When Ag incorporated on the Si sublattice (AgSi) in 4H-carborundum (4H polytype, charge +1, spin 1, on the hexagonal site of Si, about C1 symmetry, nucleus: C with 4 Si at 1.88 to 1.89 Å, 2.9 Å from the atom with the most spin, mean of 2 alike) is calculated with PBEsol on HSE06 geometries, the ¹³C isotropic hyperfine parameter a_iso is 5.63 MHz, the b(¹³C) (where A∥ = a + 2b) is 2.18 MHz and the Voronoi spin population of the atom is 0.041 electrons.

We ran HSE06 on r2SCAN geometries on an O atom (bonded to 1 Ga and 2 Zn; 3.22 Å from the defect) at an O vacancy (charge 0; the missing O was bonded to 1 Ga and 3 Zn; nearest metals Ga at 1.6 Å, Zn at 1.6 Å, Zn at 2.1 Å, Zn at 2.4 Å and Ga at 3.4 Å) in amorphous oxide with a metal composition of In:Ga:Zn = 1:3:6 (remark: such values missed their lab check; a learned potential made the glass) and found that its ¹⁷O C_Q is 5.03 MHz.

When the etch step (*N)2SiF2 + Cl(g) → (*N)SiClF2 + *N• (Cl• breaking the Si-N back bond, from the Si side; once the site has reacted with 1 HF) on amorphous Si3N4 with 4.3 F and 4.3 NH per nm² (at a site where one Si atom starts bonded to F at 1.58, F at 1.58, N at 1.73, N at 1.74 Å, 1.16 nm² cell) is calculated with rev-vdW-DF2//r2SCAN+rVV10 (remark: r2SCAN+rVV10 missed its lab check on barriers; a barrierless path may exist; a higher saddle may lie on the way; a lower path may exist; any barrier to the etchant's arrival is left out; its edge-sharing tetrahedra may be unusually reactive; one patch of a glass that a learned potential made; one site of one small amorphous model; semilocal DFT tends to lower or remove radicals' barriers; the saddle covers only a later part of the step; the surface is metastable, as it has a lower form; without the halogen atom's spin-orbit coupling), the transition state energy with respect to the separated reactants is -0.11 eV.

When interstitial H at the threading edge (a-type) dislocation in GaN (P63mc) (Burgers vector 1/3⟨11-20⟩, line along [0001], glide plane (1-100), core structure: 8 ring, one defect per 10.4 Å of line) is calculated with r²SCAN, the shortest interatomic distance from H in the bulk crystal (charge state +1) is 1.01 Å and the Löwdin partial charge of H in the bulk for the +1 charge state is 0.24 e.

We ran HSE06 on La interstitial migration in fluorite calcium difluoride (path: the lowest for long-range travel, charge +3) (remark: not checked against measurements) and found that its migration barrier is 3.02 eV, its migration volume ΔVm = ∂Em/∂P is 19.2 Å^3, its strain derivative of the migration barrier for biaxial strain in the (001) plane (tensile positive), minimum over orientations is -193 meV/%, its biaxial strain sensitivity of the activation energy for migration, (001) plane, tension positive, signed maximum over orientations is -119 meV/%, its (∂Em/∂ε)_min over orientations, uniaxial stress along [110], tension positive is -59 meV/% and its max. dE_m/dε over orientations (uniaxial stress ∥ [110], tensile ε > 0) is -13 meV/%.

We ran r²SCAN on Rh incorporated on the Ga sublattice (RhGa) in zinc-blende gallium monophosphide (net spin moment: 1 μB for charge +1, 0 μB for charge 0) (remark: the spin is unsure; this method missed its lab check) and found that its trap level Et − Ev (+/0) is 0.41 eV and its donor ionization energy (+/0) is 1.43 eV.

We ran harmonic transition-state theory on r2SCAN+rVV10//rev-vdW-DF2 on the reaction HfHF* → HfH* + F* on Hf/N-terminated HfN(100) (remark: the same calculation in rev-vdW-DF2 missed its lab check on barriers) and found that its log10(k1/s⁻¹), forward step, T = 200 °C is -4.0, its log10(k1/s⁻¹), forward step, T = 300 °C is -1.1, its log10(k1/s⁻¹), forward step, T = 400 °C is 1.0 and its log10 of the reverse rate constant in s⁻¹ at 300 °C, per site at unit coverages is 5.1.

We ran HSE06 on r2SCAN+rVV10 geometries on the Al₂Te₃ analogue of monolayer α-In₂Se₃ (relaxed from a polar starting structure with the fourfold-coordinated metal at the bottom and the sixfold-coordinated one on top) (remark: not checked against measurements) and found that its calculated band gap is 1.5 eV.

We ran ωB97M-V//r2SCAN+rVV10 on the reaction Ti* + SiBr4(g) → [1 Si in Ti's place]* + TiBr4(g) at a top Ti atom (originally bonded to 5 O) on bare TiO₂ anatase (101) (simulation cell with a 1.55 nm² cross-section parallel to the surface) (remark: not checked against measurements) and found that its energy change of the conversion reaction is -0.09 eV.

When the reaction C2H2* → 2 CH* on Al-terminated θ-CuAl2(001) precovered with 5.5 N per nm² (1.46 nm² of surface per periodic cell) is calculated with harmonic transition-state theory on r2SCAN+rVV10//rev-vdW-DF2 (remark: the same calculation in rev-vdW-DF2 missed its lab check on clean surfaces' barriers; the surface itself rearranges; the barrier may be too high, as the path starts above the reactants' lowest state; the layer rearranges into a higher form than its reference, and a lower one may exist), the log10 of the reverse rate constant in s⁻¹ at 300 °C, per site at unit coverages is -5.0.

When In migration by the vacancy mechanism in W2C (P-31m) (on W's site, paired with a vacancy of W) is calculated with RPBE on r2SCAN geometries (remark: not checked against measurements; activation energies built on it missed their lab check), the barrier to migration parallel to the (001) plane is 3.60 eV, the upper limit on the migration energy for diffusion in all three dimensions is 3.87 eV and the maximum saddle-point energy of the dopant-moving jumps, with the lowest dopant–vacancy pair as zero is 3.60 eV.

We ran r2SCAN+rVV10 on the etch step (*O)SiF3 + HF(g) + HF(g) → *OH + HF(g) + SiF4(g) (HF breaking the last Si-O back bond, with a second HF as the proton's relay; once the site has reacted with 2 HF) on α-quartz SiO2(10-10) with 7.6 vicinal silanols per nm² (1.31 nm² cell) and found that its change in supercell dipole along the outward surface normal, from the pre-reaction surface to the post-reaction surface free of gaseous products is 0.03 e Å.

We ran DD-PBE0 on HSE06 geometries on the Si-Si pair (SiAs–SiAs) in zinc-blende gallium monoarsenide (charge -1, spin 1/2, about C2v symmetry, nucleus: As with 4 Ga at 2.45 to 2.46 Å, 8.05 Å from the atom with the most spin, mean of 2 alike) (remark: probably depends on the cell's size) and found that its ⁷⁵As nuclear quadrupole coupling constant is 7.80 MHz and its Voronoi spin population of the atom is 0.019 electrons.

When the vacancy-Ag pair (VNi–AgNi) in fcc nickel (in the most stable geometry along its diffusion pathway) is calculated with PBEsol (remark: the same calculation in RPBE missed its lab check), the minimum principal component of the elastic dipole tensor (positive = expansive) is 1.0 eV, the middle principal value of the elastic dipole tensor Pij (positive = expands the crystal) is 4.4 eV and the elastic dipole tensor, max. principal value (> 0 for expansion) is 5.1 eV.

We ran PBE0-D3(BJ)/SMD//B3LYP-D4 on aqueous peracetic acid–HF oxidation of the Si–H bond of Si(GeH₃)₃–H as a molecular model of SiGe (3 more explicit waters, c(etchant) = 1 mol/L, etchant preassembled, oxidation in one step) (remark: this method missed its lab check; another saddle is lower in this method) and found that its Gibbs free energy barrier at 25 °C (largest rise from the reactants or any preceding minimum) is 116.8 kJ mol⁻¹ and its decadic logarithm of the Eyring–Polanyi rate per bond in s⁻¹ at 25 °C with the pre-formed etchant complex at 1 mol dm⁻³ is -7.7.

When Au incorporated on the B sublattice (AuB) in c-boron nitride is calculated with DD-RSH-CAM (remark: a charge may not be stable), the highest stable defect charge state is 2 e.